Calculations on VCo₃Pd₂ (C2/m) with DFT-r2SCAN yield an E_form of -0.04 eV per atom.